{"formula": "CaMgPtGa", "sg": "Cmc21", "xc": "r2SCAN meta-GGA", "unscreened plasma energy of free electrons [eV]": 4.40, "least unscreened plasma energy over polarisations [eV]": 2.34, "lowest plasmon [eV]": 12.00, "plasmonic quality −ε1/ε2 at 633 nm": 0.86, "sunlight absorbed by an opaque piece [%]": 38, "daylight through a 10 nm film [%]": 42}
{"formula": "tetragonal IrRh9Co2", "sg": "P4/mmm", "xc": "r2SCAN meta-GGA", "field gradient Vzz (Co) [×10²¹ V/m²]": 4.50, "field gradient's asymmetry (Co)": 0.00, "quadrupole coupling size (Co) [MHz]": 45.7, "highest NQR line (Co) [MHz]": 9.79}
{"formula": "orthorhombic Li5VO9P2", "sg": "Ibam", "xc": "r2SCAN+U", "electron density of states mass [m_e]": 9.5, "effective density of conduction states at 300 K [per cm³]": 7.4e+20, "distance to the next conduction band of its spin [eV]": 0.00, "distance to the conduction bottom of the other spin [eV]": 1.21, "hole mass [m_e]": 3.9, "hole density of states mass [m_e]": 8.8}
{"formula": "orthorhombic Sn2FeMg", "sg": "Cmcm", "xc": "r2SCAN meta-GGA", "states at the Fermi level [per eV per atom]": 0.48}
{"formula": "monoclinic PbCa3Br6Cl2", "sg": "C2/m", "xc": "r2SCAN+rVV10", "electron effective mass [electron masses]": 0.89}
{"formula": "tetragonal Pt2PdCr", "sg": "P4/mmm", "xc": "r2SCAN meta-GGA", "calculated band gap with spin-orbit coupling [eV]": 0.00}
{"formula": "orthorhombic GaIrZr", "sg": "Pnma", "xc": "r2SCAN meta-GGA", "permittivity at 633 nm (ε1)": 1.6, "permittivity at 633 nm (ε2)": 18}
{"formula": "HfTiGe4", "sg": "Amm2", "xc": "r2SCAN meta-GGA", "nearest neighbours (Ge–Ge) [Å]": 2.56, "nearest neighbours (Ti–Ge) [Å]": 2.70, "nearest neighbours (Hf–Ge) [Å]": 2.74}
{"formula": "KSrPTe4", "sg": "P21/m", "xc": "r2SCAN+rVV10", "quadrupole coupling size (Sr) [MHz]": 19.0, "highest NQR line (Sr) [MHz]": 2.95, "field gradient Vzz (P) [×10²¹ V/m²]": -1.17, "field gradient's asymmetry (P)": 0.72}
{"formula": "monoclinic C10H9N3O2", "sg": "P21", "xc": "r2SCAN+rVV10", "nearest neighbours (H–O) [Å]": 1.02, "nearest neighbours (C–H) [Å]": 1.08, "nearest neighbours (C–O) [Å]": 1.22, "nearest neighbours (C–N) [Å]": 1.32, "nearest neighbours (C–C) [Å]": 1.39}
{"formula": "orthorhombic TlK3F4", "sg": "Amm2", "xc": "r2SCAN meta-GGA", "electron mass (along b) [m_e]": 0.73, "electron mass (along c) [m_e]": 0.76, "electron mass (along a) [m_e]": 0.76}
{"formula": "monoclinic Sn2CoSc2", "sg": "C2/m", "xc": "r2SCAN meta-GGA", "mean Bader basin volume (Sc) [Å³]": 12.5, "mean Bader basin volume (Co) [Å³]": 19.2, "mean Bader basin volume (Sn) [Å³]": 29.0}
{"formula": "Fr2TlYbF6", "sg": "Fm-3m", "xc": "r2SCAN meta-GGA", "mean Bader basin volume (Fr) [Å³]": 40.9, "mean Bader basin volume (Tl) [Å³]": 27.5, "mean Bader basin volume (Yb) [Å³]": 12.0, "mean Bader basin volume (F) [Å³]": 17.1}
{"formula": "tetragonal Ga3PdCo2", "sg": "P4/mmm", "xc": "r2SCAN meta-GGA", "Curie Weiss temperature [K]": 299}
{"formula": "SrCa2PdO5", "sg": "Immm", "xc": "r2SCAN meta-GGA", "electron mass (along a) [m_e]": 0.12, "electron mass (along c) [m_e]": 1.6, "electron mass (along b) [m_e]": 1.7}
{"formula": "NiZr6N4", "sg": "Cmcm", "xc": "r2SCAN meta-GGA", "reflectance (450 nm) [%]": 46, "reflectance (550 nm) [%]": 56, "reflectance (633 nm) [%]": 60, "reflectance (650 nm) [%]": 60}